- Al4Se3Po2 (space group #12): r2SCAN energy of formation -0.43 eV/atom